Computed values

PBEsol run on Sr2SbCl (space group R-3m) finished: Debye temperature Θ_D from the average sound velocity = 186.2 K
PBEsol run on monoclinic Lu4PAsBi2 (space group P2/m) finished: Debye temperature Θ_D from the average sound velocity = 234.4 K
LDA run on hexagonal lanthanum fluoride selenide (LaSeF) (space group P-6m2) finished: Debye temperature Θ_D from the average sound velocity = 331.5 K
PBEsol run on monoclinic titanium(IV) nitride (Ti3N4) (space group C2/m) finished: Debye temperature Θ_D from the average sound velocity = 844.1 K